Simulation summary

| crystal | method | shortest Nb-Nb contact [Å] |
|---|---|---|
| Σ31 (7-32)[11-2] symmetric tilt grain boundary in bcc Nb | r2SCAN | 2.51 |